PBE+D3(BJ) run on VHfSe₄ (#10), (100) plane strained biaxially by +1.5% finished: longest distance from Hf to its first shell of neighbours = 2.648 Å, strain normal to the (100) plane = -0.872 %
DFT (PBEsol) run on BaHf2O5 (C2/m), +2.25% uniaxial strain along [010] (remark: doubtful) finished: longest distance from Hf to its first shell of neighbours = 2.321 Å
DFT (PBEsol) run on Hf₄CN₃ (#65) finished: longest distance from Hf to its first shell of neighbours = 2.276 Å
DFT (PBEsol) run on TiZrHf₂N₄ (#8), (010) plane strained biaxially by +3% finished: longest distance from Hf to its first shell of neighbours = 2.333 Å, strain normal to the (010) plane = -1.873 %
DFT (PBE) run on ZrHfO₄ (#7), 4.5 GPa finished: longest distance from Hf to its first shell of neighbours = 2.237 Å, change in volume = -2.487 %
DFT (PBE) run on HfSiO4 (Ima2), -1% uniaxial strain along [100] finished: longest distance from Hf to its first shell of neighbours = 1.954 Å, mean transverse strain = 0.291 %
DFT (PBEsol) run on TiHf₃B₄ (#65), 3 GPa finished: longest distance from Hf to its first shell of neighbours = 2.418 Å, change in volume = -1.601 %
DFT (PBE) run on Zr₂TiHfS₈ (#21) finished: longest distance from Hf to its first shell of neighbours = 2.556 Å
DFT-LDA run on Ta₃Hf₄ (#44), 12 GPa finished: longest distance from Hf to its first shell of neighbours = 3.057 Å, change in volume = -6.931 %
DFT (PBE) run on HfTiSi4 (Amm2), -1% uniaxial strain along [001] finished: longest distance from Hf to its first shell of neighbours = 2.994 Å, mean transverse strain = 0.209 %
PBE+D3(BJ) run on HfCl₄ (#13), ε_[001] = -1%, uniaxial finished: longest distance from Hf to its first shell of neighbours = 2.649 Å, mean transverse strain = 0.279 %
DFT (PBE) run on TiHfN₂ (#59), (001) plane strained biaxially by +0.75% finished: longest distance from Hf to its first shell of neighbours = 2.262 Å, strain normal to the (001) plane = -0.460 %
DFT (PBEsol) run on HfVSiGe (Pmm2), +1.2% biaxial strain in the (001) plane finished: longest distance from Hf to its first shell of neighbours = 2.997 Å, strain normal to the (001) plane = -1.486 %
DFT (PBEsol) run on Ni₂Hf₃Si₃ (#63), (100) plane strained biaxially by +1.2% finished: longest distance from Hf to its first shell of neighbours = 3.425 Å, strain normal to the (100) plane = -1.010 %
DFT (PBEsol) run on ZrHf2NbN4 (Cmmm), -1.2% uniaxial strain along [010] finished: longest distance from Hf to its first shell of neighbours = 2.243 Å, mean transverse strain = 0.189 %
DFT-LDA run on Nb₂VHfN₄ (#10), (100) plane strained biaxially by +0.8% finished: longest distance from Hf to its first shell of neighbours = 2.167 Å, strain normal to the (100) plane = -0.838 %
DFT (PBEsol) run on NbTaHfN₃ (#44), 8 GPa finished: longest distance from Hf to its first shell of neighbours = 2.185 Å, change in volume = -2.470 %
DFT (PBE) run on HfSe2 (P21/c), -2% biaxial strain in the (100) plane finished: longest distance from Hf to its first shell of neighbours = 2.789 Å, strain normal to the (100) plane = 1.339 %
DFT (PBE) run on TiHf₃N₄ (#12), (010) plane strained biaxially by -1.5% finished: longest distance from Hf to its first shell of neighbours = 2.264 Å, strain normal to the (010) plane = 1.053 %
DFT (PBEsol) run on NbHf₂TiO₈ (#47), (100) plane strained biaxially by -1.2% finished: longest distance from Hf to its first shell of neighbours = 2.072 Å, strain normal to the (100) plane = 0.927 %
r2SCAN meta-GGA run on Hf3ZrN4 (Imm2), -1% uniaxial strain along [010] finished: longest distance from Hf to its first shell of neighbours = 2.267 Å, mean transverse strain = 0.183 %
r2SCAN meta-GGA run on Nb₃HfN₄ (#44) finished: longest distance from Hf to its first shell of neighbours = 2.241 Å
DFT (PBEsol) run on HfSc₂SrO₆ (#44) finished: longest distance from Hf to its first shell of neighbours = 2.082 Å
DFT (PBE) run on Ti₂HfBa₃O₉ (#38), ε_[001] = -1%, uniaxial finished: longest distance from Hf to its first shell of neighbours = 2.143 Å, mean transverse strain = 0.145 %